First-principles data

KAuO2 (#47) / r2SCAN / energy above the convex hull 6 meV per atom / energy of cohesion 3.40 eV/atom / crystallographic density D_x 7.01 g/cm^3 / energy of formation including the spin-orbit interaction -0.936 eV/atom; vs experiment: density = 7.06 g/cm³ (X-ray powder diffraction)
Cs3CeF6 (#225) / r²SCAN+U shifted to the HSE06 gap / direct absorption onset at α = 10 μm⁻¹ 8.94 eV / direct-transition absorption coefficient α(589 nm) 0.00 per μm / photovoltaic efficiency limit of a 0.5 μm film from direct optical transitions 0.0 %
Fe13Co3 (#123) / r2SCAN / magnetization M 2.5 μB per atom
BaIrSi (#64) / r2SCAN / electronic density of states at the Fermi level N(E_F) 0.36 per eV per atom
antiperovskite Pr3AlC (#221) / r2SCAN / zz component of the Al electric-field-gradient tensor in its principal axis system 0.00 ×10²¹ V/m² / zz component of the C electric-field-gradient tensor in its principal axis system 0.00 ×10²¹ V/m²
La6IrS5 (C2/m) / r²SCAN+rVV10 / interband ε_2 at 0.5 eV 49 / interband ε_2 at 0.75 eV 36 / interband ε_2 at 1 eV 27 / interband ε_2 at 1.25 eV 15 / interband ε_2 at 1.5 eV 9.4 / interband ε_2 at 2 eV 3.1
AcSnSbO6 (#163) / r2SCAN / 5p orbital population per Sn atom (occupied states) 0.9 / normalized first moment of the occupied Sn 5p projected density of states about the VBM -3.22 eV / 5s orbital population per Sb atom (occupied states) 0.7 / normalized first moment of the occupied Sb 5s projected density of states about the VBM -7.20 eV / 5p orbital population per Sb atom (occupied states) 1.1 / normalized first moment of the occupied Sb 5p projected density of states about the VBM -3.87 eV
ZrSn2 (#70) / r2SCAN / shear modulus of elasticity 60.6 GPa / Young's modulus E 150 GPa / ν 0.24 / crystallographic density D_x 7.98 g/cm^3 / bulk modulus 92.9 GPa / universal elastic anisotropy index 0.50
Sc2Ni7 (#194) / r2SCAN / formation energy from the elements -0.4 eV/atom
CsCuCm2S4 (#63) / r²SCAN+rVV10 / 5p orbital population per Cs atom (occupied states) 6.0 / normalized first moment of the occupied Cs 5p projected density of states about the VBM -8.06 eV / 3d orbital population per Cu atom (occupied states) 9.7 / normalized first moment of the occupied Cu 3d projected density of states about the VBM -1.75 eV / Cm 6d electron count per atom (filled states) 1.9 / Cm 5f electron count per atom (filled states) 7.1
Pd2HfGa (#194) / r2SCAN / electronic density of states at the Fermi level N(E_F) 0.54 per eV per atom
NiIrPt6 (#139) / r2SCAN / Ir–Pt nearest-neighbor distance 2.68 angstrom / Ni–Pt nearest-neighbor distance 2.68 angstrom / minimum Pt–Pt interatomic distance 2.73 angstrom